DFT results

With r2SCAN+rVV10, we obtain for Cs4Ce3PuSe8 (space group R-3m, #166) a volume of 34.6 Å³ per atom.